Simulation summary

## α-cristobalite SiO2(101) surface with 4.9 single silanol groups per nm², band of the antisymmetric C-H stretch of CH3 bonded to O (2 modes per cell) at the reacting site after the step O-H* + Hf(MeCp)2Me(OMe) → O-Hf(MeCp)Me(OMe)* + MeCpH, 1.6 nm² supercell
DFT-PBEsol results
remark: not checked against measurements; the product may have lower forms; rough, from few k-points
sum of the two in-plane components of the infrared intensity per cell: 19 km/mol

## β-Si3N4(0001) with 6.0 NH2 and 6.0 NH per nm², band of the wag of NH2 bonded to N (one mode per cell) at the reacting site after the step N-MoF5* + N2H4 → N-MoF4(NHNH2)* + HF (earlier: MoF6 binds at N-H and loses F as HF; one surface proton had also moved), 1.5 nm² cell
DFT-PBEsol results
remark: not checked against measurements; the product may have lower forms; rough, from few k-points
sum of the two in-plane components of the infrared intensity per cell: 47 km/mol

## a-InGaZnO4 with 6.9 surface OH sites per nm², band of the rock of CH2 bonded to C and Zn (mixed with the rock of CH3 bonded to C; one mode per cell) at the reacting site after the step O-H* + ZnEt2 → O-ZnEt* + C2H6, 1.2 nm² supercell
r²SCAN+rVV10 results
remark: not checked against measurements; one small patch, and a learned potential made the glass; noisy force constants; the product may have lower forms
surface-normal component of the infrared intensity per cell: 0.0 km/mol

## hydroxylated m-HfO2(-111) (2.3 terminal OH and 2.3 μ-OH per nm²), band of the bend of OH bonded to two Hf (the higher in wavenumber of 2 such; one mode per cell) at the reacting site before the step O-H* + InMe3 → O-InMe2* + CH4, 1.3 nm² supercell
DFT-PBEsol results
remark: not checked against measurements
surface-normal component of the infrared intensity per cell: 0.0 km/mol